DFT results

rev-vdW-DF2 predicts that atomic H on CH3C-precovered Rh(111) (4.0 CH3C/nm²) (1.01 nm² cell) (remark: this method missed its lab check on clean surfaces) has an E_form (ref. H2(g)) of -0.54 eV and an E_ads − E_ads(clean surface), positive if weaker of -0.02 eV.
r²SCAN + SOC + Boltzmann transport with a constant mean free path predicts that Pt3Si [#62] (r2SCAN structure, axes c < a < b) (remark: the same calculation in r2SCAN missed its lab check; a component's sign depends on the scattering that is assumed) has an ordinary low-field Hall coefficient RH for B ∥ a at 295 K (negative for electrons) of 4.66 ×10⁻¹⁰ m³/C, a low-field ordinary Hall constant at 295 K for a field applied along the b direction (positive if hole-like) of 2.08 ×10⁻¹⁰ m³/C, an ordinary Hall coefficient R0 in the low-field limit (T = 295 K, H ∥ c, negative for electrons) of 6.26 ×10⁻¹⁰ m³/C and a direction-averaged initial slope dρ_H/dB of the ordinary Hall resistivity at 295 K (negative if electron-like) of 4.33 ×10⁻¹⁰ m³/C.
r²SCAN + T-matrix and Boltzmann transport predicts that the boron interstitial in Si (charge +1, no free-carrier scattering, 1e20 defects/cm³) (remark: this method missed its lab check on dopants that give free carriers) has a phonon thermal conductivity at room temperature including only the defect's force-constant perturbation and not its mass of 115 W m-1 K-1.
transition-state theory on r²SCAN+rVV10 gives the reaction Hf(NMe2)4 → Hf(NMe2)3* + NMe2* (Hf(NMe2)4 = tetrakis(dimethylamido)hafnium) on clean amorphous HfO2 (1.19 nm² cell, gas at 10 Pa) (remark: this method missed its lab check on sticking probabilities; one patch of a glass that a learned potential made; other bonds change too; the adsorbed molecule has a nearly broken bond) a common logarithm of the net per-site reaction rate in s⁻¹ at 150 °C, competition from other reactions ignored of 4.1, a common logarithm of the net per-site reaction rate in s⁻¹ at 250 °C, competition from other reactions ignored of 4.1, a common logarithm of the net per-site reaction rate in s⁻¹ at 350 °C, competition from other reactions ignored of 4.0 and a common logarithm of the net per-site reaction rate in s⁻¹ at 450 °C, competition from other reactions ignored of 4.0.
LDA gives the 12-formula-unit anatase TiO2 cell containing 2 Dy_Ti and 1 oxygen vacancy (V_O) (lowest arrangement found, stress-free, space group P1, the ideal anatase cell's axes a ≤ b) (remark: not checked against measurements; the anatase cell is partly reconstructed; includes local shifts around the defects) a site-averaged Ti polar displacement δa of 0.045 Å, an average Ti polar off-centering along b of 0.058 Å, an average polar displacement of Ti along c of 0.107 Å and an ionic polarisation using formal charges of 23.6 μC cm⁻².
ωB97X-D3(BJ) predicts that gaseous GeH2MeCl⁻ (doublet, anion of: chloro(methyl)germane) (remark: the ion is at best metastable) has a ZPE correction of 1.373 eV, a lowest harmonic vibrational frequency of 98 1/cm and a highest ν_harm of 3162 1/cm.
r²SCAN ΔSCF on r²SCAN+rVV10 geometries gives an F atom (in F4W; bonded to W; one of 2 alike) of reacted WF6 (split into F4W (on Si and Ti), F (on Si and Ti) and F (on Ti)) on bare (001) surface of C54-TiSi2 (coverage 0.64 per nm²) (remark: its lab check passed, but had no case like this; the thin slab distorts; the surface is metastable, as it has a lower form; other products may be lower) a F 1s BE (vs. EF, one-point calibration to experiment) of 684.51 eV.
LAK on r²SCAN geometries predicts that a Zn atom (bonded to 4 O; 2.76 Å from the defect) at an O vacancy (charge +2; the missing O was bonded to 3 In and 1 Zn; nearest metals In at 2.4 Å, In at 2.6 Å, Zn at 2.8 Å, In at 3.2 Å and Zn at 3.3 Å) in amorphous InGaZnO4 of low density (5.24 g/cm³) (remark: such values missed their lab check; a learned potential made the glass; includes a lasting rearrangement of the glass) has a C_Q(⁶⁷Zn) of 27.7 MHz.
PBEsol gives diffusion of the Ru vacancy along the coincidence interface of RuAl(110) with Ta-terminated WC-type TaN(0001) (matched at 6:10 surface cells, rotated by 24.7°, TaN strained by 1.6% and -0.5%) (remark: the same calculation in r2SCAN missed its lab check; an idealized interface) a ΔEm ([001]) of 2.12 eV, a ΔEm ([1-10]) of 2.12 eV, a migration barrier along the easiest direction, referenced to bulk of -0.07 eV and a migration barrier in the easiest direction minus the bulk's, plus the segregation energy of -0.38 eV.
HSE06 + transition-state theory with a kT/h prefactor predicts that a Si dangling bond (backed by two Si and one O) near the interface of SiO2 on Si(001) (1.2 Å into the Si from interface 1, total charge +1, reaction: Si-H → bare Si + H in a nearby bond) (remark: one path at one site in one model; this method missed its lab check) has a zero-point-corrected log10 of the reverse reaction rate in s⁻¹ at 125 °C of 7.7 and a zero-point-corrected log10 of the reverse reaction rate in s⁻¹ at 400 °C of 10.0.
HSE06 predicts that an oxygen dopant on a nitrogen site in AlN (in its lowest form at each charge) (remark: not checked against measurements) has a ΔE_form at ε_vol = -1.5% (hydrostatic), q = +1, EF at VBM of -16 meV, a ΔE_form at ε_vol = +1.5% (hydrostatic), q = +1, EF at VBM of 15 meV, a strain-induced shift in formation energy under -2% in-plane biaxial strain on (001), q = +1, EF = E_VBM of -205 meV, a strain-induced shift in formation energy under +2% in-plane biaxial strain on (001), q = +1, EF = E_VBM of 195 meV, a ΔE_form (-1% strain, uniaxial stress ∥ [100], q = +1, EF at VBM, most stable orientation) of -40 meV and a ΔE_form (+1% strain, uniaxial stress ∥ [100], q = +1, EF at VBM, most stable orientation) of 38 meV.
r²SCAN+rVV10 gives Ni/h-BN free-standing monolayer with a pentagon-heptagon grain boundary, tilt angle 21.8°, homoelemental B-B bonds (one Ni atom) (where it lands from above) an atoms-in-molecules (AIM) charge on Ni of -0.18 e, a Hirshfeld spin moment of Ni of 0.00 μB, a total magnetization of 0 μB and a minimum Ni–B distance of 1.86 Å.
r²SCAN+rVV10 gives Ti-alloyed polar Pca2₁ ZrO2 with Ti on 6.25% of cation sites ((111) film at 0% biaxial strain, one quasi-random Zr30Ti2O64 cell) (remark: not checked against measurements) a mean static k value at fixed strain of 27.6, a κ along the surface normal of the film (static, fixed strain) of 27.1, an average high-frequency dielectric constant ε∞ of 5.17, a clamped static relative permittivity along a (long axis) of 22.8, a strain-clamped static dielectric constant εbb of 29.7 and a static dielectric constant along the polar c axis at fixed strain of 30.2.
PBE0-D3(BJ) on r²SCAN+rVV10 geometries predicts that one HF molecule in porous organosilicate glass (SiCOH) with two methyl groups to three Si (modelled as Si27C18O45H54) (at one cell's lowest site, centred 2.24 Å from the nearest atom of the undisturbed glass, closest contact H to O 1.64 Å) (remark: not checked against measurements; the glass is a bond-switching model) has a dissolution energy (referenced to the free gas, negative if favorable) of -0.46 eV.
LDA predicts that Co on the Al site at the Σ3 (111)[1-10] symmetric tilt grain boundary of CsCl-type RuAl (6.49 solute atoms per nm²) has a cobalt solute magnetic moment of 1.31 μB.
r2SCAN predicts that H_i in a-Ga-Zn-O (Ga:Zn = 2:1) (charge -1, as a hydroxyl whose O is bonded to Ga at 1.92 Å, Zn at 2.05 Å, Zn at 2.28 Å, with the next O 1.56 Å from H) (remark: a learned potential made the glass; this method's wavenumbers just missed their lab check) has a harmonic vibrational frequency of the O-H stretch of 2846 1/cm, an O–H bond length of 1.008 Å and a net atomic charge of H from Bader analysis of 0.62 e.
ωB97M-V//ωB97X-D3(BJ) gives gaseous CF3CH2I (name: 1,1,1-trifluoro-2-iodoethane) (remark: not checked against measurements; spin-contaminated) an anion VDE of 2.83 eV.
rev-vdW-DF2 predicts that N2 adsorbed on Si-terminated NbSi2(10-12) (remark: this method missed its lab check) has a surface binding energy of the adsorbate, Eb (negative if bound) of -0.45 eV and an E_f (vs. NH3(g), H2(g)) of 1.24 eV.
B2GP-PLYP-D3(BJ)//ωB97X-D3(BJ) gives gaseous GeH2(OH)2 (name: dihydroxygermane) (remark: not checked against measurements; the ion is at best metastable) an adiabatic electron affinity of -0.65 eV and an anion VDE of 0.99 eV.
RPBE on rescaled r²SCAN geometries gives a freestanding 0.7-nm-thick (110)-oriented thin film of Nb [#229] (3 atomic layers) (remark: not checked against measurements) an energy per atom relative to the bulk crystal at 0 K of 0.638 eV atom⁻¹ and an energy relative to bulk, normalised to the nominal surface area (T = 0 K) of 1.94 J/m2.
ωB97M-V//ωB97X-D3(BJ) predicts that the gas-phase dissociation CuCl(OH2)⁻ (in loosely held pieces) → Cu(OH2)⁻ (as loosely held pieces) + Cl (remark: not checked against measurements) has a 0 K dissociation energy of 3.98 eV.
r2SCAN gives boron interstitial migration in ordered Hf0.5Zr0.5O2 [#7] (an ordered alloy, path: the lowest for long-range travel along one line, charge -1) (remark: a rival form or path lies close; not checked against measurements) a ΔVm (> 0 if the migration barrier rises under compression) of 2.6 Å3, a dE_m/dε for in-plane biaxial strain, (001) plane (ε > 0 in tension) of 34 meV/% and a slope of the hopping barrier versus tensile strain for uniaxial loading along [100] of 54 meV/%.
scalar-relativistic r²SCAN predicts that a two-atom system of uncharged Sb and Tl in free space (lowest electronic state found, positive if the Tl end is positive) has a μ at 0.4 Å separation of -2.66 D, a μ at 0.45 Å separation of -0.01 D, a μ at 0.5 Å separation of 2.77 D, a μ at 0.6 Å separation of -0.52 D, a μ at 0.7 Å separation of -0.86 D and a μ at 0.8 Å separation of -0.13 D.
r²SCAN-D4//ωB97X-D3(BJ) predicts that the gas-phase dissociation RhCp(C2H4)(CO) → RhCp(CO) + C2H4 (remark: not checked against measurements; a ground state's spin is unsure) has a 0 K bond dissociation energy of 2.18 eV.
ωB97M-V//ωB97X-D3(BJ) gives the gas-phase dissociative ionization e⁻ + SnH2Me → SnHMe⁺ (rearranged) + H + 2 e⁻ (remark: not checked against measurements) a reaction threshold energy from thermochemistry at 0 K of 9.14 eV.
r2SCAN predicts that LaCuSn [#194] (r2SCAN structure) has a ρ₀λ product along a (constant mean free path approximation) of 50.9 ×10⁻¹⁶ Ω m², a (ρ₀λ)_c, constant mean free path of 135 ×10⁻¹⁶ Ω m² and a resistivity times electron mean free path (same λ for all states, from the directional mean of the conductivity) of 64.3 ×10⁻¹⁶ Ω m².
PBEsol gives the tetragonal (P42/nmc) phase of ZrO2 doped with Al on 12.5% of cation sites, with 3.12% of the O sites vacant for charge compensation (stress-free, one quasi-random Zr28Al4O62 cell) (remark: not checked against measurements; the tetragonal cell is distorted, and is tetragonal only on average) a short lattice constant of the pseudocubic cell of 5.039 Å, a length of the middle pseudocubic axis of 5.069 Å and a longest edge of the pseudocubic cell of 5.141 Å.
r²SCAN with HSE06 band edges gives a scandium dopant on a zirconium site in ZrSiO4 [#141] (remark: this method missed its lab check) a maximum stable charge state, q_max of 1 e and a q_min (lowest stable charge state) of -1 e.
r2SCAN gives lithium interstitial migration in AlAs (path: the lowest for long-range travel, charge +1) (remark: not checked against measurements) a migration barrier at a hydrostatic volumetric strain of -1.5% of 0.708 eV, a migration barrier at a hydrostatic volumetric strain of +1.5% of 0.676 eV, an Em at -2% biaxial (001) in-plane strain, most favourable orientation of 0.710 eV, an Em at +2% biaxial (001) in-plane strain, most favourable orientation of 0.665 eV, an Em under [110] uniaxial stress at -1% strain (most favourable orientation) of 0.688 eV and an Em under [110] uniaxial stress at +1% strain (most favourable orientation) of 0.678 eV.
r²SCAN+rVV10//rev-vdW-DF2 gives the reaction MoO(PhEt)* → Mo(PhEt)* + O* on Mo(111) (PhEt: ethylbenzene) (remark: this method puts whole depositions too far uphill) a reaction energy at infinite separation of the adsorbed species of -0.03 eV.
r²SCAN-D4//ωB97X-D3(BJ) gives gas-phase C6H6⁺ formation via e⁻ + W(C6H6)(CO)2 → W(CO)2 + C6H6⁺ + 2e⁻ (remark: not checked against measurements) a reaction threshold energy from thermochemistry at 0 K of 12.42 eV.
r²SCAN + Boltzmann transport with electron-phonon scattering gives 2H Cu3Al martensite (axes a < c < b) (remark: this method missed its lab check on Hall coefficients for a constant mean free path) an ordinary low-field Hall coefficient RH for B ∥ a at 295 K (negative for electrons) of 1.77 ×10⁻¹⁰ m³/C, a low-field ordinary Hall constant at 295 K for a field applied along the b direction (positive if hole-like) of -0.046 ×10⁻¹⁰ m³/C, an ordinary Hall coefficient R0 in the low-field limit (T = 295 K, H ∥ c, negative for electrons) of 0.202 ×10⁻¹⁰ m³/C, a direction-averaged initial slope dρ_H/dB of the ordinary Hall resistivity at 295 K (negative if electron-like) of 0.643 ×10⁻¹⁰ m³/C and a phonon-limited μH at 295 K (from directional averages) of 14 cm²/(V s).